## Ag₂Si₄Bi₅As in #1
DFT (PBEsol) results
formation energy: 0.32 eV per atom

## NiRh₂MgC in #123, neutral V_Mg, simulation box of 30 atoms
hybrid DFT (HSE06) results
density of states within about 0.4 eV of the Fermi level: 0.429 states/eV per atom